1. reaction Ru(Me-amd)2(CO)2(g) + 2/5 (CH3)3CNH2(g) → Ru(s) + 16/5 CH3NHCHCH2(g) + 2 CO(g) + 3/5 N2(g), Me-amd: N,N'-dimethylacetamidinate: optB88-vdW//rev-vdW-DF2 (remark: this method missed its lab check, putting depositions too far uphill) electronic energy change of the reaction, ΔE 3.89 eV, free energy of reaction, ΔG$_{r}$, at 200 °C and a partial pressure of 1 bar for each gas 0.49 eV, free energy of reaction, ΔG$_{r}$, at 300 °C and a partial pressure of 1 bar for each gas -0.16 eV, free energy of reaction, ΔG$_{r}$, at 400 °C and a partial pressure of 1 bar for each gas -0.81 eV
2. gas-phase reaction AlMeCl2(NH3) → AlMeCl2 + NH3: a collision-limit estimate on CCSD(T)//PBE0-D3(BJ) (remark: not checked against measurements) log₁₀ of the upper-bound high-pressure-limit rate coefficient in s⁻¹ at 200 °C 2.7, log₁₀ of the upper-bound high-pressure-limit rate coefficient in s⁻¹ at 300 °C 5.2, log₁₀ of the upper-bound high-pressure-limit rate coefficient in s⁻¹ at 400 °C 6.9
3. N_O substitution in the Ti$_{3}$AlC(001)/amorphous HfO$_{2}$/Ti$_{3}$AlC(001) sandwich, site coordinated to 1 Al and 2 Hf, 1.6 Å from the electrode's surface plane at interface 1, 7.2×10¹³ cm⁻²: HSE06 (remark: one site in one model; run without spin) Bader electron transfer from the defect to the electrode -0.41, Q$_{Bader}$(N) -2.00 e
4. the reaction cyclo[CCCHCHCH]* → CCHCHCHC* on Al-terminated Al3Ta(110): r²SCAN+rVV10//rev-vdW-DF2 (remark: not checked against measurements) reaction energy at infinite separation of the adsorbed species 0.36 eV
5. Ge dangling-bond defect of the Ge_2O≡Ge type near the interface of Al$_{2}$O$_{3}$ on Ge(001), d = 0.2 Å into Ge, interface 2: lower Ge(001)/Al$_{2}$O$_{3}$: r2SCAN (remark: one site in one model; one charge is only metastable; the same calculation in HSE06 failed its lab check on Si and SiC) thermodynamic transition level ε(0/-1) relative to the Ge valence band maximum -0.06 eV
6. the gas-phase dissociative electron attachment e⁻ + SiCl3(OSiH3) → SiCl3 + SiH3O⁻: CCSD(T)//ωB97X-D3(BJ) (remark: not checked against measurements) thermodynamic threshold energy at 0 K 2.64 eV
7. theta-aluminium oxide, hydrogen interstitial defect, charge 0, spin 1/2, about Cs symmetry, nucleus: O with 1 H at 1.52 Å and 3 Al at 1.78 to 1.92 Å, 1.52 Å from the atom with the most spin: DD-PBE0 on HSE06 geometries (remark: this charge is never the stable one) ¹⁷O A$_{iso}$ -143 MHz, uniaxial hyperfine constant b of the oxygen-17 nucleus (A∥ = a + 2b) -31.8 MHz, electric quadrupole interaction constant eQV_zz/h of O-17 -0.57 MHz, spin density integrated over the atom's Voronoi cell 0.191 electrons
8. EtOH adsorbed on a free monolayer of MoS2, with one top S in 16 missing, coverage 0.72 per nm², intact: ωB97M-V//r²SCAN+rVV10 (remark: not checked against measurements) E$_{slab}$+ads − E$_{slab}$ − E$_{ads}$,free -0.40 eV
9. 4H-silicon carbide, magnesium interstitial defect, 4H polytype, +2 charge state, defect concentration 1×10²⁰ cm⁻³, free-carrier scattering neglected, directionally averaged: HSE06 (partly with r²SCAN force constants) + T-matrix and Boltzmann transport (remark: the same calculation in r2SCAN missed its lab check on dopants that give free carriers; the defect's scattering is probably a little low; from a small supercell, whose images affect the defect strongly) lattice thermal conductivity (LTC) at T = 200 K 550 W/(m·K), lattice thermal conductivity (LTC) at T = 400 K 200 W/(m·K), lattice thermal conductivity (LTC) at T = 600 K 127 W/(m·K)
10. amorphous phase of InGaZnO$_{4}$ (3 K/ps quench), In atom (bonded to 5 O; to 6 O without the defect; 2.48 Å from the defect) at interstitial H (charge -1; as a hydroxyl; nearest metals Zn at 2.3 Å, Ga at 2.3 Å, In at 2.5 Å, Ga at 2.8 Å and In at 2.8 Å): LAK on r²SCAN geometries (remark: such values missed their lab check, which had only other elements; a learned potential made the glass; it may ionize in a larger cell; metals trap two of the electrons, and in HSE06 such forms are almost never as stable as charge +1) ¹¹⁵In NQCC (C_Q) -138 MHz
11. gas-phase dissociation BCl2(NHtBu) → BCl(NHtBu) + Cl: PBE0-D3(BJ)//ωB97X-D3(BJ) (remark: not checked against measurements) BDE at 0 K 5.02 eV
12. third transition state in the aqueous cleavage of the Si-O bond of Si(C3H7)(OH)2-OSiH3 (a cluster model of a low-k film or a silane's monolayer) by HF, 3 further explicit waters, etchant at 1 mol/L, associative path; at this point: Si-O breaks: ωB97M-V/SMD//B3LYP-D4 Wiberg bond order between the central Si and the leaving O 0.18, intrinsic atomic orbital (IAO) charge on the Si center 1.84 e, net atomic charge of the leaving O from IAO population analysis -0.88 e